Computed values

r2SCAN+D4 run on GeS2 (space group P42/nmc) finished: formation enthalpy = -0.37 eV/atom; vs expt.: GeS2 (phase not stated): formation enthalpy -125.4 kJ/mol, or -0.4332 eV/atom (298 K)
r2SCAN meta-GGA run on thallium bromide (TlBr3) (space group No. 66) finished: formation enthalpy = -0.59 eV/atom; vs expt.: TlBr3 (phase not stated): formation enthalpy -59 kcal/mol (298 K)
HSE06 hybrid DFT run on lead lutetium oxide (Pb4Lu2O7) (space group No. 45) finished: computed band gap = 3.34 eV
r2SCAN meta-GGA run on RbKBaYSe3I (space group P21/m) finished: formation enthalpy = -1.98 eV/atom
r2SCAN meta-GGA run on Li2HgSiO4 (space group No. 121) finished: lowest hole effective mass in any crystal direction = 1.15 mₑ, effective hole mass mh* along the direction of largest mass = 5.66 mₑ, density of states effective mass of holes mdh = 4.75 mₑ, energy separation between the highest and second-highest valence bands at the VBM k-point = 1.17 eV, minimum splitting between the top two valence bands near the VBM = 0.98 eV, splitting between the spin-up and spin-down valence band maxima = 0.00 eV
r2SCAN+rVV10 run on 2H-AlP finished: shear elastic modulus = 50 GPa, Young modulus = 126 GPa
G0W0 from r2SCAN run on copper aluminum silicide (CuAlSi) (space group No. 194) finished: G0W0 electron lifetime at 2 eV = 9.9 fs, G₀W₀ IMFP for 2 eV electrons = 11.1 nm, G₀W₀ IMFP for 5 eV electrons = 3.1 nm, quasihole lifetime at 2 eV from one-shot GW = 11.9 fs, G0W0 hole inelastic mean free path at 2 eV = 10.2 nm
r2SCAN+rVV10 run on GaI (space group Cmcm) finished: ρ_calc = 4.70 g/cm³, signed distance to the hull of all other phases (positive above) = -20 meV atom⁻¹, E_coh per atom = 2.64 eV/atom